First-principles data

crystal; case; functional; remark; E(2+/+) - E_VBM [eV]; E_CBM - E(2+/+) [eV]
α-gallium oxide; Gd replacing Ga (GdGa); HSE06; "a charge may not be stable; the carriers may be the host's own; the host's gap may be too narrow; 4f levels left out"; 0.40; 4.24